Calculated properties

B2GP-PLYP-D3(BJ)//ωB97X-D3(BJ) predicts that gaseous GaH2(NHtBu) (name: (tert-butylamido)dihydridogallium) (remark: not checked against measurements; the ion is at best metastable) has an adiabatic electron affinity (AEA) of -0.14 eV and a vertical detachment energy (VDE) of the anion of 0.65 eV.
CCSD(T)//ωB97X-D3(BJ) predicts that gaseous AlMe3(OH2) (name: aquatrimethylaluminium) (remark: not checked against measurements; more diffuse functions might bind the anion more) has an adiabatic electron affinity (AEA) of 0.29 eV and a vertical detachment energy (VDE) of the anion of 0.35 eV.
ωB97M-V//ωB97X-D3(BJ) predicts that gaseous Rh(CO)(OH2) (name: aqua(carbonyl)rhodium) (remark: not checked against measurements) has an adiabatic electron affinity (AEA) of 0.83 eV.
CCSD(T)//ωB97X-D3(BJ) predicts that gaseous CHF2CN (name: difluoroacetonitrile) (remark: not checked against measurements; the ion is at best metastable; a dipole-bound anion wouldn't show in this basis) has an adiabatic electron affinity (anion strongly elongated) of -0.31 eV.
ωB97M-V//ωB97X-D3(BJ) gives gaseous AlMe(OH)2 (name: dihydroxo(methyl)aluminium) (remark: not checked against measurements; the ion is at best metastable) an adiabatic electron affinity (AEA) of -0.18 eV and a vertical detachment energy (VDE) of the anion of 0.59 eV.
ωB97M-V//ωB97X-D3(BJ) gives gaseous CCl2CH (remark: not checked against measurements) an adiabatic electron affinity (AEA) with the anion as a loose complex of fragments of 3.01 eV.
r2SCAN-D4//ωB97X-D3(BJ) predicts that gaseous GaH2(NEtMe) (name: (ethylmethylamido)dihydridogallium) (remark: not checked against measurements; the ion is at best metastable) has an adiabatic electron affinity (AEA) of 0.14 eV and a vertical detachment energy (VDE) of the anion of 0.83 eV.
PBE0-D3(BJ)//ωB97X-D3(BJ) predicts that gaseous SnMe3(NC4H8) (name: trimethyl(pyrrolidino)tin) (remark: not checked against measurements; the ion is at best metastable) has an adiabatic electron affinity (AEA) of -0.42 eV and a vertical detachment energy (VDE) of the anion of 0.97 eV.
PBE0-D3(BJ)//ωB97X-D3(BJ) predicts that gaseous CF3CH2I (name: 1,1,1-trifluoro-2-iodoethane) (remark: not checked against measurements) has an adiabatic electron affinity (AEA) of 1.17 eV and a vertical detachment energy (VDE) of the anion of 2.82 eV.
B2GP-PLYP-D3(BJ)//ωB97X-D3(BJ) gives gaseous Ir(OAc) (name: (acetato)iridium) (remark: not checked against measurements; a ground state's spin is unsure; spin-contaminated) an electron affinity (adiabatic, anion rearranged) of 1.84 eV and a vertical electron detachment energy of the rearranged anion of 2.23 eV.
CCSD(T)//ωB97X-D3(BJ) predicts that gaseous MoF(NH2) (name: amidofluoromolybdenum) (remark: not checked against measurements; a ground state's spin is unsure) has an adiabatic electron affinity (AEA) of 0.83 eV and a vertical detachment energy (VDE) of the anion of 0.84 eV.
r2SCAN-D4//ωB97X-D3(BJ) predicts that gaseous IrCp(CO)(PMe3) (name: carbonyl(cyclopentadienyl)(trimethylphosphine)iridium) (remark: not checked against measurements; the ion is at best metastable; a dipole-bound anion wouldn't show in this basis) has an adiabatic electron affinity (AEA) of -0.21 eV.
ωB97M-V//ωB97X-D3(BJ) predicts that gaseous ZnEt(NCMe) (name: (acetonitrile)(ethyl)zinc) (remark: not checked against measurements) has an adiabatic electron affinity (AEA) with the anion as a loose complex of fragments of 1.11 eV.
ωB97M-V//ωB97X-D3(BJ) gives gaseous SiH(SMe) (name: hydrido(methanethiolato)silicon) (remark: not checked against measurements) an adiabatic electron affinity (AEA) of 0.61 eV.
ωB97M-V//ωB97X-D3(BJ) predicts that gaseous CH3OC(O)CH2 (remark: not checked against measurements) has an adiabatic electron affinity (AEA) of 1.64 eV.
B2GP-PLYP-D3(BJ)//ωB97X-D3(BJ) predicts that gaseous HfCp2(NH2)2 (name: diamidobis(cyclopentadienyl)hafnium) (remark: not checked against measurements; more diffuse functions might bind the anion more; the ion is at best metastable) has an adiabatic electron affinity (AEA) of -0.70 eV and a vertical detachment energy (VDE) of the anion of 0.08 eV.